Calculated properties

## KAu₃S₂ in #12
DFT-PBE results
mean distance from the K site to its 12 nearest neighbours: 3.665 Å